{"compound": "Ge2Ga2Te5", "space_group": "P-3m1", "system": "under 3 GPa pressure", "method": "r2SCAN", "DOS at EF [states/eV per atom]": 0.319}
{"compound": "Mn-Fe-Co-Pd compound MnFeCoPd", "space_group": "Amm2", "system": "(001) plane strained biaxially by +1.5%", "method": "PBE", "a-axis lattice constant [Å]": 4.242, "cell parameter along the b axis [Å]": 6.081, "unit-cell edge length c [Å]": 8.374, "crystallographic density Dx [g/cm3]": 8.491, "average nearest-neighbor distance [Å]": 2.534, "shortest Mn–X distance (X in the first shell) [Å]": 2.551}
{"compound": "tantalum niobium molybdenum sulfide TaNbMo2S8", "space_group": "Pm", "method": "r2SCAN+D3(BJ)", "shortest Ta–X distance (X in the first shell) [Å]": 2.436, "distance from Ta to its farthest first-shell neighbor [Å]": 2.458}
{"compound": "Ba2LiSbO4", "space_group": "P4/mmm", "method": "PBEsol", "calculated bandgap energy [eV]": 0.0}
{"compound": "clinoenstatite (magnesium metasilicate)", "space_group": "P21/c", "system": "(010) plane strained biaxially by -0.8%", "method": "SevenNet-l3i5 (machine-learned potential)", "E_strain [meV per atom]": 0.951, "direction-averaged in-plane stress σip (positive for tension) [GPa]": -1.776}
{"compound": "gold tungsten sulfide Au2WS4", "space_group": "P-42m", "system": "[110] axis strained uniaxially by +3%", "method": "PBE+D3(BJ)", "wavenumber of the lowest-lying optical phonon at the Brillouin zone centre (negative if imaginary) [1/cm]": 35.57}
{"compound": "tantalum niobium carbide Ta6NbC7", "space_group": "Immm", "system": "(001) plane strained biaxially by -1%", "method": "MACE-MPA-0 (machine-learned potential)", "average volume per atom [Å³/atom]": 11}
{"compound": "CuAsF4", "space_group": "Cmmm", "method": "PBEsol", "crystallographic density Dx [g/cm3]": 4.439, "average nearest-neighbor distance [Å]": 2.083, "a-axis lattice constant [Å]": 6.749, "cell parameter along the b axis [Å]": 7.139, "unit-cell edge length c [Å]": 3.329, "mean Cu-site bond distance (CN = 6) [Å]": 2.169}
{"compound": "indium gallium antimonide In3Ga5Sb8", "space_group": "Pm", "method": "PBE", "a-axis lattice constant [Å]": 7.819, "cell parameter along the b axis [Å]": 4.509, "unit-cell edge length c [Å]": 14.95, "crystallographic density Dx [g/cm3]": 5.334, "average nearest-neighbor distance [Å]": 2.723, "angle β between the conventional lattice vectors a and c [degrees]": 100.1}
{"compound": "scandium tantalum indium carbide ScTaInC", "space_group": "P63mc", "system": "(0001) plane strained biaxially by +0.8%", "method": "PBE", "calculated bandgap energy [eV]": 0.0}
{"compound": "mercury zinc sulfide HgZn3S4", "space_group": "P3m1", "system": "ε_biax = +1.5% in the (0001) plane, all other strains zero", "method": "Stillinger-Weber (force field)", "E_strain [meV per atom]": 5.613, "direction-averaged in-plane stress σip (positive for tension) [GPa]": 2.832}
{"compound": "AgCuAl", "space_group": "P3m1", "system": "at 6 GPa", "method": "LDA", "average volume per atom [Å³/atom]": 14}